Computed values

Q: What does r²SCAN give for Ag2MgSc (P4/mmm, No. 123)?
A: The mean atoms-in-molecules (AIM) charge on Sc is 1.55 e, the mean atoms-in-molecules (AIM) charge on Mg is 1.53 e and the mean atoms-in-molecules (AIM) charge on Ag is -1.54 e.

Q: What does r²SCAN give for CoCuS2 (P2_1/m, No. 11)?
A: The mean atoms-in-molecules (AIM) charge on Cu is 0.40 e, the mean atoms-in-molecules (AIM) charge on Co is 0.82 e and the mean atoms-in-molecules (AIM) charge on S is -0.61 e.

Task: estimate the r2SCAN+rVV10 result for ZrGeSe3S (Cmc2_1, No. 36).
Answer: mean atoms-in-molecules (AIM) charge on Zr 1.93 e, mean atoms-in-molecules (AIM) charge on Ge 0.59 e, mean atoms-in-molecules (AIM) charge on Se -0.62 e and mean atoms-in-molecules (AIM) charge on S -0.66 e

Task: estimate the r2SCAN+U result for K3PuO4(OH)2·2H2O (P2_1/c, No. 14).
Answer: mean atoms-in-molecules (AIM) charge on K 0.88 e, mean atoms-in-molecules (AIM) charge on Pu 2.76 e, mean atoms-in-molecules (AIM) charge on O -1.13 e and mean atoms-in-molecules (AIM) charge on H 0.61 e

Q: What does r²SCAN give for PtAgSr2O6 (P2_1/c, No. 14)?
A: The mean atoms-in-molecules (AIM) charge on Ag is 1.08 e, the mean atoms-in-molecules (AIM) charge on Sr is 1.64 e, the mean atoms-in-molecules (AIM) charge on Pt is 1.86 e and the mean atoms-in-molecules (AIM) charge on O is -1.04 e.

Task: estimate the r2SCAN+U result for TcCuF7 (C2/c, No. 15).
Answer: mean atoms-in-molecules (AIM) charge on Cu 1.49 e, mean atoms-in-molecules (AIM) charge on Tc 2.72 e and mean atoms-in-molecules (AIM) charge on F -0.60 e

Task: estimate the r²SCAN result for Ti2Ni2Ir2GaAl (P-4m2).
Answer: mean atoms-in-molecules (AIM) charge on Ti 1.48 e, mean atoms-in-molecules (AIM) charge on Ni -0.46 e, mean atoms-in-molecules (AIM) charge on Ir -2.10 e, mean atoms-in-molecules (AIM) charge on Ga 0.28 e and mean atoms-in-molecules (AIM) charge on Al 1.88 e

Task: estimate the r²SCAN result for Pd5MgTe (P4/mmm, No. 123).
Answer: mean atoms-in-molecules (AIM) charge on Mg 1.61 e, mean atoms-in-molecules (AIM) charge on Pd -0.39 e and mean atoms-in-molecules (AIM) charge on Te 0.33 e